Computed values

Si0.0625Ge0.84375Sn0.09375/Si on Si0.78125Ge0.21875(001) / HSE06+SOC / electron barrier from the first layer into the second -0.437 eV / hole barrier from the first layer into the second 1.13 eV / calculated second layer's gap 0.979 eV
P-3m1 TiS$_{2}$(0001)/Fm-3m BaF$_{2}$(111) stack / r2SCAN+rVV10 / work of separation 0.269 J/m² / shortest distance across 2.85 Å / interface dipole 0.0612 eV
Pm-3m CsCl(110)/C2/m NiPS$_{3}$(001) stack / r2SCAN+rVV10 / work of separation 0.254 J/m² / shortest distance across 3.71 Å / interface dipole -0.225 eV
Fm-3m KCl(100) with an I4/m Ti$_{5}$Te$_{4}$(110) overlayer / r2SCAN+rVV10 with HSE06 band edges (remark: this method failed a lab check: a barrier's change between two metals on one substrate) / electron barrier 2.10 eV / hole barrier 4.49 eV